First-principles data

We ran HSE06 on a cerium dopant on an yttrium site (Ce(Y)) in YAG (Y₃Al₅O₁₂) (remark: a charge may not be stable; the carriers may be the host's own; not checked against measurements) and found that its lowest value of q among the stable charge states is -1 e.
We ran HSE06 on C on Te's site in trigonal Te (space group P3121) (remark: a further charge may be stable; a charge may not be stable; this method missed its lab check) and found that its lowest value of q among the stable charge states is -2 e.
When a rhodium dopant on a niobium site (Rh(Nb)) in ferroelectric LiNbO₃ (space group R3c) is calculated with r2SCAN with HSE06 band edges (remark: a further charge may be stable; a lower state may be missing), the lowest value of q among the stable charge states is -3 e.
When a strontium dopant on a gallium site (Sr(Ga)) in Ga₃AlP₄ (space group P-43m) (alloy with an ordered atomic arrangement) is calculated with r2SCAN with HSE06 band edges (remark: this method missed its lab check), the lowest value of q among the stable charge states is -1 e.
When Cd on Ge's site in alpha-GeSe (space group Pnma) is calculated with HSE06 (remark: a charge may not be stable), the lowest value of q among the stable charge states is -2 e.
We ran DD-RSH-CAM on magnesium in an interstitial position (Mgᵢ) in GaAlSb₂ (space group P-4m2) (alloy with an ordered atomic arrangement) (remark: a further charge may be stable; a lower state may be missing; the guest may have taken a host atom's site; this method missed its lab check) and found that its lowest value of q among the stable charge states is 0.00 e.
We ran HSE06 on a tin dopant on a silicon site (Sn(Si)) in alpha-Si₃N₄ (Wyckoff position 6c, coordinated by 4 N at an average distance of 1.74 Å) (remark: a charge may not be stable; a further charge may be stable; the carriers may be the host's own) and found that its lowest value of q among the stable charge states is -4 e.
We ran r2SCAN+rVV10 with HSE06 band edges on interstitial W in rhombohedral Sb2Te3 (space group R-3m) (remark: a lower state may be missing; a charge may not be stable; a further charge may be stable; this method missed its lab check) and found that its lowest value of q among the stable charge states is 0.00 e.
We ran HSE06 on an indium dopant on a bismuth site (In(Bi)) in rhombohedral Bi₂Te₃ (space group R-3m) (remark: a further charge may be stable; a charge may not be stable; this method missed its lab check) and found that its lowest value of q among the stable charge states is -2 e.
When an iridium dopant on a cadmium site (Ir(Cd)) in sphalerite-type CdTe is calculated with HSE06, the lowest value of q among the stable charge states is -1 e.
We ran r2SCAN with HSE06 band edges on Cr on In's site in InAlP2 (space group P-4m2) (remark: a charge may not be stable; this method missed its lab check) and found that its lowest value of q among the stable charge states is -2 e.
When Bi on Y's site in YAl3N4 (space group Cm) (an ordered alloy) is calculated with HSE06 (remark: a charge may not be stable), the lowest value of q among the stable charge states is -1 e.